Simulation summary

1. HgSrSi (No. 194): HSE12s lowest optical phonon at the zone centre (negative if imaginary) 53.45 cm⁻¹
2. AlCoSi (No. 129): PBEsol calculated band gap 0.00 eV
3. BaHBrCl (No. 6), at 1 GPa: HISS+SOC lowest optical phonon at the zone centre (negative if imaginary) 49.92 cm⁻¹
4. ZrHfSiP (No. 160): r2SCAN density of states within about 0.2 eV of the Fermi level 0.625 states/eV per atom, mean Fermi velocity 3.099 10⁵ m/s, Drude plasma energy (mean over directions) 3.025 eV, Drude plasma energy (in the basal plane) 3.237 eV, Drude plasma energy (along c) 2.547 eV, resistivity times mean free path, ρλ (mean over directions) 17.32 10⁻¹⁶ Ω m²
5. Zn3Mg2S3Te2 (No. 160), -1% uniaxial strain along [1-100]: PET-OMat-S (machine-learned potential) energy relative to the unstrained cell 0.446 meV/atom, uniaxial stress, positive in tension -0.574 GPa
6. Al5N2P3 (Imm2), on the lattice of Al5N2As3: evGW0@r2SCAN calculated band gap 1.28 eV
7. Cu2Pt (No. 189): LDA (remark: doubtful: it includes the strain energy of another functional's geometry) energy of formation -0.01 eV per atom
8. Al3Ni2 (No. 139): TPSS density of states within about 0.4 eV of the Fermi level 0.271 states/eV per atom
9. Sn3Te2I2 (No. 12): AM05 (remark: doubtful: it includes the strain energy of another functional's geometry) energy of formation -0.39 eV per atom
10. Cd3MgSe4 (No. 215): r2SCAN highest zone-centre vibration of the computed cell 293.8 cm⁻¹
11. CuNaC2 (No. 123), -2% biaxial strain in the (110) plane: PBEsol volume 16.4 Å³ per atom
12. Zr6AlC (R-3): mBEEF volume 20.2 Å³ per atom
13. InRuSr2O6 (No. 225): PBEsol (remark: not the ground state) energy of formation -1.97 eV per atom
14. PbSn6Si3 (No. 160), on the lattice of Sn6GeSi3: PBEsol (remark: without LO-TO splitting) top optical phonon 341 cm⁻¹
15. PdSc3 (No. 71): HSE12s volume 21.6 Å³ per atom
16. Zn7HgS6Te2 (No. 156), +1% biaxial strain in the (0001) plane: TPSSh calculated smallest direct gap 0.862 eV
17. BeCu2GeSe3S (Cm): r2SCAN energy of formation -0.47 eV per atom
18. PtRuTiHfSb2 (No. 9): LDA (remark: doubtful: it includes the strain energy of another functional's geometry) energy of formation -0.79 eV per atom
19. RuB (No. 187), +1% biaxial strain in the (10-10) plane: r2SCAN density of states within about 0.2 eV of the Fermi level 0.262 states/eV per atom, mean Fermi velocity 6.937 10⁵ m/s, energy relative to the unstrained cell 4.425 meV/atom, mean in-plane stress, positive in tension 6.892 GPa
20. Sn2InAg (No. 123), +4.5% shear strain between [100] and [001]: PBEsol density of states within about 0.2 eV of the Fermi level 0.381 states/eV per atom, mean Fermi velocity 9.487 10⁵ m/s, shear stress 0.333 GPa
21. AlBP2 (No. 115), +0.5% biaxial strain in the (001) plane: PET-OMAD-S (machine-learned potential) energy relative to the unstrained cell 0.448 meV/atom, mean in-plane stress, positive in tension 0.901 GPa
22. Mn4ZrTa (No. 216): SevenNet-l3i5 (machine-learned potential) volume 14.0 Å³ per atom
23. SbSO (I4/mmm): mBEEF volume 17.5 Å³ per atom
24. Sn2Au (No. 58), +4.5% biaxial strain in the (010) plane: r2SCAN density of states within about 0.2 eV of the Fermi level 0.420 states/eV per atom, mean in-plane stress, positive in tension 0.559 GPa